Q: What does HSE06 give for gold indium iodide (AuInI$_4$) in P2$_1$/m?
A: The calculated band gap is 2.70 eV.

Task: estimate the HSE06 result for NH$_4$CaCl$_3$ in Pmc2$_1$.
Answer: calculated band gap 6.44 eV

Q: What does r2SCANh give for yttrium molybdenum oxide (YMoO$_3$) in Pnma?
A: The calculated band gap is 2.53 eV.

Q: What does HSE06 give for thallium scandium selenide (TlScSe$_2$) in R-3m?
A: The calculated band gap is 1.02 eV.

Q: What does HSE06 give for Sm$_3$Au$_3$Bi$_4$ intermetallic in I-43d (remark: 4f levels left out)?
A: The calculated band gap is 0.73 eV.

Task: estimate the HSE06 result for LiPN$_2$ in I-42d.
Answer: calculated band gap 5.13 eV

Task: estimate the HSE06 result for copper ruthenium oxide (CuRuO$_4$) in Cmmm.
Answer: calculated band gap 1.32 eV

Task: estimate the HSE06 result for magnesium molybdenum oxide (MgMo$_2$O$_5$) in Cmcm.
Answer: calculated band gap 2.00 eV